formula	space group	method	density [g/cm³]	energy above competing phases [meV/atom]	cohesive energy [eV/atom]	states at Fermi level [per eV per atom]
ZnIn22SnO32	P-42m	r2SCAN+rVV10	6.84	114	4.47	0.12